Simulation summary

At the EV93 level, C10H8Cl2CuI2N2 (P-1) shows a calculated band gap of 0.78 eV.
According to hybrid DFT (HSE06), WPd4 (I4/m, #87) (same cell size and shape as WNi4) has a calculated band gap of 0.00 eV.
According to GAM, HfTi2SiO8 (Pmmn, #59) (same cell size and shape as HfSn2SiO8) has a calculated band gap of 1.41 eV.
At the SCAN level, SrCl2 (P63/mmc) shows a calculated band gap of 4.31 eV. In the lab, SrCl2 (Fm-3m) shows a band gap of 7.5 eV.